amorphous InGaZnO4 generated with a cooling rate of 270 K/ps, O atom (bonded to 3 In; 2.89 Å from the defect) at an O vacancy holding one H (charge +1; as H on metal; the missing O was bonded to 2 In and 2 Zn; nearest metals Zn at 1.7 Å, Zn at 2.0 Å, In at 2.1 Å, In at 3.0 Å and In at 3.5 Å); LAK on r²SCAN geometries (remark: such values missed their lab check; a learned potential made the glass); ¹⁷O quadrupolar coupling constant C_Q: 6.26 MHz
hydroxyl-covered monoclinic ZrO2(-111) with a bridging OH density of 4.5 × 10¹⁴ cm⁻², N atom (in C6H4N3; bonded to N and C; accepting an H bond from O) of reacted benzotriazole (split into C6H4N3 (on Zr) and H (on O)), adsorbate coverage of 0.75 per nm²; PBEsol ΔSCF on r²SCAN+rVV10 geometries (remark: its lab check passed, but had no case like this; other products may be lower); N 1s XPS peak position on a binding-energy scale zeroed at the adsorbate-free surface's vacuum level and calibrated with one measured line: 404.16 eV
H-terminated Si(111) except at the reaction site, reaction Cl* + H* → HCl(g) (recombinative desorption) at two neighbouring top atoms (Si-Cl and Ge-H), 1.15 nm² supercell; transition-state theory on HSE06-D3(BJ)//r²SCAN+rVV10 (remark: r2SCAN+rVV10 missed its lab check on barriers; a state with two lone dangling bonds may have a lower, spin-polarized form; the products lie above the transition state; the saddle may be that of another motion); base-10 logarithm of the barrier-crossing rate constant in s⁻¹ at 400 °C: -5.7; base-10 logarithm of the barrier-crossing rate constant in s⁻¹ at 600 °C: -1.1; base-10 logarithm of the barrier-crossing rate constant in s⁻¹ at 800 °C: 1.8; base-10 logarithm of the barrier-crossing rate constant in s⁻¹ at 1000 °C: 3.8
C [Fd-3m], K on C's site, charge +1, 2 unpaired electrons, no free-carrier scattering; HSE06 (partly with r²SCAN force constants) + T-matrix and Boltzmann transport (remark: the same calculation in r2SCAN missed its lab check on dopants that give free carriers; leaves out scattering by the defect's spin or reorientation; from a small supercell, whose images affect the defect strongly; rough, as it relaxed to another structure than r2SCAN's; that move may be an artifact of one k-point); critical defect concentration for a 10% drop in κL at 300 K: 1.4e+18 per cm³; critical defect concentration for a 50% drop in κL at 300 K: 2e+19 per cm³
Ru(EtCp)2 adsorbed on bare NiAl(110), adsorbed as the whole molecule, 1.08 per square nanometre; r²SCAN+rVV10; shortest adsorbate-surface H(ads)···Ni(surf) contact (non-bonded): 2.58 angstrom; largest change in ruthenium-carbon bond length on adsorption: 0.022 angstrom
gaseous Al(guan)3, guan: N,N'-diisopropyl-2-dimethylamidoguanidinato; PBE0-D3(BJ); closest Al-N separation between the central atom and its ligands: 1.977 angstrom; longest Al-N bond length, centre to ligand: 2.047 angstrom; intrinsic atomic orbital (IAO) charge of the central Al atom: 1.06 e; atoms-in-molecules (AIM) charge of the central Al atom: 2.52 e
amorphous 5:1:3 indium-gallium-zinc oxide, In atom (bonded to 6 O; 3.96 Å from the defect) at an O vacancy holding one H (charge +1; as H on metal; the missing O was bonded to 3 In and 1 Zn; nearest metals Zn at 1.8 Å, In at 2.2 Å, In at 2.3 Å, In at 2.5 Å and In at 3.6 Å); LAK on r²SCAN geometries (remark: such values missed their lab check, which had only other elements; a learned potential made the glass); ¹¹⁵In quadrupole coupling C_Q (eQV_zz/h): 186 MHz
Ti2AlC [P63/mmc], O trapped at a vacancy of Ti; r²SCAN+rVV10 on rescaled r²SCAN geometries (remark: not checked against measurements; the lone vacancy reconstructs, with one Al atom moved from its own site to a site of Ti); log10 of the vacancy-to-host-atom ratio at which half of the oxygen is trapped at 100 °C: -9.7; log10 of the vacancy-to-host-atom ratio at which half of the oxygen is trapped at 400 °C: -5.7; log10 of the vacancy-to-host-atom ratio at which half of the oxygen is trapped at 800 °C: -3.8
gas-phase dissociation MoCl4(NEt2) → MoCl3(NEt2) + Cl; r²SCAN-D4//ωB97X-D3(BJ) (remark: not checked against measurements); bond dissociation energy at 0 K: 2.58 eV
an isolated pair of neutral Si and Co atoms, lowest electronic state found, classical scattering by the repulsive part of the potential, by centre-of-mass energy; scalar-relativistic ωB97M-V (remark: not checked against measurements); MTCS at 100 eV: 2.83 Å²; MTCS at 300 eV: 1.73 Å²; MTCS at 1000 eV: 0.850 Å²; MTCS at 3000 eV: 0.391 Å²
3C-SiC [F-43m], Sc on C's site, charge +3, Sc relaxed off the site, like an interstitial beside a vacancy, no free-carrier scattering, 1e20 defects/cm³; HSE06 (partly with r²SCAN force constants) + T-matrix and Boltzmann transport (remark: the same calculation in r2SCAN missed its lab check on dopants that give free carriers; the defect's scattering is probably a little low; from a small supercell, whose images affect the defect strongly; rough, as an atom is too loosely held to be harmonic); κL (300 K, boundary MFP 20 nm): 26.2 W m⁻¹ K⁻¹; κL (300 K, boundary MFP 100 nm): 50.3 W m⁻¹ K⁻¹; κL (300 K, boundary MFP 1000 nm): 77.8 W m⁻¹ K⁻¹
Ti-O bond breaking by F⁻(aq) in TiO2 modeled as a Ti(OH)2F-OTi(OH)3 cluster, 3 additional explicit water molecules, 1 M etchant, pathway in which the metal first binds the incoming group; ωB97M-V/SMD//B3LYP-D4 (remark: this method missed its lab check; includes the metal's uptake of water; the metal may hold too few waters; forms with a further bridge, which can be much lower, were left out); free energy of the pre-reaction complex with respect to the isolated reactants at 25 °C: 1.1 kJ/mol; ΔG_TS1 relative to the sum of the isolated reactants (Ti–F bond making, T = 25 °C): 18.1 kJ/mol; ΔG for forming the first intermediate, with the bond unbroken and a new non-water ligand on the metal, from the separate reactants at 25 °C: -34.3 kJ/mol; Gibbs free energy of the second transition state (H transfer) relative to the separated reactants at 25 °C: 7.2 kJ/mol; Gibbs energy of the 2nd intermediate with respect to the infinitely separated reactants at 25 °C (bond retained, new group other than water coordinated to the metal): -10.5 kJ/mol; ΔG(TS3, Ti–O cleavage) vs. separated reactants at 25 °C: 11.9 kJ/mol
solid Zn(C11H22N2OPS)2 (C11H22N2OPS has SMILES CC(C)P([S-])(=NC(=O)N1CCCC1)C(C)C), molecular solid, P-1, 2 f.u. per primitive cell; PBE0-D4//rev-vdW-DF2 (remark: the same calculation in rev-vdW-DF2 missed its lab check on differences between like compounds; melting and decomposition are ignored; this method overstates metal-organics' vapor pressures, on average over tenfold; a very soft mode may overstate the entropy and pressure); log10 VP (Pa, 25 °C): -7.9; log10 VP (Pa, 200 °C): 3.1; log10 VP (Pa, 250 °C): 4.9; log10 VP (Pa, 300 °C): 6.3; temperature for a sublimation pressure of 1 Torr: 450 K
W(110) (clean surface), reaction HfCp(NMe2)3 → C11H22HfN3* + H* (by C-H scission; HfCp(NMe2)3 = (cyclopentadienyl)tris(dimethylamido)hafnium) at a full inhibitor layer of benzenethiol (bound by PhSH → C6H5* + S* + ½ H2; 2.0 per nm²), less one molecule per cell,, supercell area 1.48 nm², p_gas = 10 Pa; transition-state theory on rev-vdW-DF2//r²SCAN+rVV10 (remark: not checked against measurements; assumes that the H is carried off; with estimated vibrations); log10 of the site-normalised net rate (s⁻¹) at 150 °C, parallel reactions not considered: 3.5; log10 of the site-normalised net rate (s⁻¹) at 250 °C, parallel reactions not considered: 1.6; log10 of the site-normalised net rate (s⁻¹) at 350 °C, parallel reactions not considered: 0.2
Si3N4, N primary knock-on atom (PKA), β-Si3N4 structure, single trajectory of a PKA given 17.2 eV, initially on a threefold axis and coordinated by 3 Si, 182-atom supercell, T = 0 K, recoil direction [0.03 -0.27 0.24 1], 41° from the direction to a bonded neighbor, impact parameter 0.9 Å with the N atom 2.7 Å ahead; r²SCAN molecular dynamics; final number of nitrogen vacancies (V_N): 1; final number of silicon vacancies (V_Si): 0.00; final N_int + N_off-site + N_antisite: 3; number of atoms relocated to another lattice site of their own species: 0.00; distance between the initial and final positions of the primary knock-on atom (PKA): 2.0 angstrom
Cu_Ta defect 3.3 Å beneath the Si-terminated (10-12) surface of TaSi2; rev-vdW-DF2 (remark: this method missed its lab check on pure metals); substitutional energy of Cu at the Ta site (μ_Cu and μ_Ta from the pure solids): 2.69 eV; energy change on moving the impurity to this site from an equivalent site 4.2 Å below the surface: -0.62 eV
gas-phase reaction Mo(O)Et4 → Mo(O)HEt3 + C2H4; PBE0-D3(BJ)//ωB97M-V (remark: not checked against measurements); ΔH^‡(298 K), single step: 100.4 kJ/mol
first transition state in the aqueous cleavage of the Si-O bond of Si(OH)3-OAl(OH)3⁻ (a cluster model of a silicate of Al) by HF with H3O⁺, 3 further explicit waters, etchant at 1 mol/L, its parts already together, associative path; at this point: Si-F forms; B3LYP-D4/C-PCM; Si(central)–O(leaving) bond length: 1.614 angstrom; magnitude of the imaginary wavenumber: 162 1/cm; length of the partially formed Si-F bond: 2.135 angstrom; entering group–reaction centre–leaving group angle: 86 deg
amorphous 4:1:1 indium-gallium-zinc oxide, In atom (bonded to 6 O; to 5 O without the defect; 2.60 Å from the defect) at interstitial H (charge -1; as a hydroxyl; nearest metals Zn at 2.3 Å, In at 2.5 Å, In at 2.6 Å, In at 2.6 Å and In at 2.8 Å); r²SCAN (remark: not checked against measurements; a learned potential made the glass; it may ionize in a larger cell; metals trap two of the electrons, and in HSE06 such forms are almost never as stable as charge +1; without the cell's charged background, about 0.2 eV higher per unit of positive charge; with the core hole its sign may differ); initial-state In 1s core-level shift (CLS) from the mean In binding energy in the defect-free film: 0.23 eV; In 1s binding energy shift without final-state effects, relative to the same atom in the absence of the defect: 0.36 eV
OH-terminated α-cristobalite SiO2(101) bearing 4.9 single Si–OH groups per square nanometer, Cl atom (bonded to Al; accepting an H bond from O; one of 2 alike) of intact adsorbed AlMeCl2, adsorbate coverage of 0.61 per nm²; r²SCAN+rVV10; bond length d(Cl-Al): 2.14 angstrom; H···acceptor distance of the hydrogen bond accepted from O: 2.37 angstrom; height z (z = 0 at the top heavy atom of the adsorbate-free surface): 1.6 angstrom
glassy In2O3, O atom (bonded to 4 In at 2.06 to 2.22 Å), no defects, quench #2; LAK on r²SCAN geometries (remark: such values missed their lab check; a learned potential made the glass); ¹⁷O quadrupolar coupling constant C_Q: -2.36 MHz
AlF3* → AlF2* + F* on Al/Co-terminated CoAl(110); RPBE//rev-vdW-DF2; barrier height from the adsorbed reactant to the transition state: 0.70 eV; transition-state level on the energy profile, with the gas-phase reactant as zero: -0.50 eV
Si3Ge in the P-4m2 structure with 4.17% In occupancy of the Si sublattice (1.5×10²¹ cm⁻³), ordered alloy, periodic array of neutral dopants, site beside 2 Si and 2 Ge, at the undoped r2SCAN lattice, site symmetry mm2, no spin-orbit coupling; HSE06 on r²SCAN geometries (remark: this method missed its lab check; another form is close in energy, and other methods may prefer it); c-axis optical mass m*_opt (undoped host, rigid bands, same hole concentration): 0.374 m_0; optical effective mass perpendicular to the c axis of the undoped host in the rigid-band approximation at the same hole concentration: 0.375 m_0
HfF4(100) with one added HfF4 unit, ligand transfer F* + Si(CH3)4 → CH3* + SiF(CH3)3, which hands CH3 to the added Hf atom (originally bonded to 6 F), 1.52 nm² cell; rev-vdW-DF2//r²SCAN+rVV10 (remark: not checked against measurements); adsorption energy E_ads prior to reaction, with negative values for exothermic adsorption: -0.31 eV; ΔE_rxn (separated reactants → separated products): 0.78 eV; ΔE from separated reactants to adsorbed products, prior to desorption: -0.07 eV; desorption energy of the gaseous reaction product: 0.86 eV